Calculated properties

PBE run on TaKO2S (No. 123), at 15 GPa finished: lattice parameter along the a axis = 3.938 Å, lattice parameter c = 4.754 Å, theoretical density = 6.398 g/cm^3, mean nearest-neighbour distance = 2.214 Å, minimum distance from Ta to its nearest neighbors = 1.969 Å, distance from Ta to its farthest first-shell neighbor = 1.969 Å
PBE+D3(BJ) run on Al2GaB3N6 (No. 38) finished: lattice parameter along the a axis = 6.276 Å, cell parameter along the b axis = 2.895 Å, lattice parameter c = 15.03 Å, theoretical density = 2.921 g/cm^3, mean nearest-neighbour distance = 1.666 Å, minimum distance from B to its nearest neighbors = 1.666 Å
PBEsol run on AgGaSSe (Pm) (remark: doubtful) finished: lattice parameter along the a axis = 3.856 Å, mean nearest-neighbour distance = 2.510 Å
PBEsol run on CoCu (P63/mmc) finished: lattice parameter along the a axis = 2.455 Å, lattice parameter c = 8.327 Å, theoretical density = 9.355 g/cm^3, mean nearest-neighbour distance = 2.455 Å, minimum distance from Co to its nearest neighbors = 2.455 Å, distance from Co to its farthest first-shell neighbor = 2.519 Å
r2SCAN run on ordered Ta0.5Nb0.5N (No. 38), +1% uniaxial strain along [100] finished: lattice parameter along the a axis = 5.668 Å, cell parameter along the b axis = 2.956 Å, lattice parameter c = 15.36 Å, theoretical density = 11.69 g/cm^3, mean nearest-neighbour distance = 2.206 Å, minimum distance from N to its nearest neighbors = 2.195 Å
PBEsol run on ReCrS6 (No. 83), at 10 GPa finished: lattice parameter along the a axis = 5.684 Å, lattice parameter c = 4.367 Å, theoretical density = 5.068 g/cm^3, mean nearest-neighbour distance = 2.110 Å, minimum distance from Re to its nearest neighbors = 2.183 Å, distance from Re to its farthest first-shell neighbor = 2.290 Å
rev-vdW-DF2 run on RhAsF (No. 156), at 2 GPa finished: lattice parameter along the a axis = 3.470 Å, lattice parameter c = 4.479 Å, theoretical density = 6.997 g/cm^3, mean nearest-neighbour distance = 2.349 Å, avg. NN distance at the Rh site (6 neighbors) = 2.361 Å
rev-vdW-DF2 run on MoSeTe (No. 187), +1% biaxial strain in the (0001) plane finished: lattice parameter along the a axis = 3.451 Å, lattice parameter c = 26.93 Å, theoretical density = 7.231 g/cm^3, mean nearest-neighbour distance = 2.632 Å, minimum distance from Te to its nearest neighbors = 2.717 Å, distance from Te to its farthest first-shell neighbor = 2.724 Å
rev-vdW-DF2 run on CdGeTeSe (P-6m2) finished: lattice parameter along the a axis = 4.713 Å, lattice parameter c = 14.41 Å, theoretical density = 4.690 g/cm^3, mean nearest-neighbour distance = 2.737 Å
PBEsol run on A-Gd2O3 finished: lattice parameter along the a axis = 3.705 Å, lattice parameter c = 5.833 Å, theoretical density = 8.679 g/cm^3, mean nearest-neighbour distance = 2.299 Å [lab value: Gd2O3 (Ia-3): density 7630 kg/m³]
PBE run on Cu2AgNi (No. 99) finished: lattice parameter along the a axis = 2.734 Å, lattice parameter c = 7.030 Å, theoretical density = 9.279 g/cm^3, mean nearest-neighbour distance = 2.545 Å
r2SCAN run on WMoO6 (Imma), at 4.5 GPa finished: lattice parameter along the a axis = 7.447 Å, cell parameter along the b axis = 7.448 Å, lattice parameter c = 7.881 Å, theoretical density = 5.710 g/cm^3, mean nearest-neighbour distance = 1.807 Å, distance from Mo to its farthest first-shell neighbor = 1.886 Å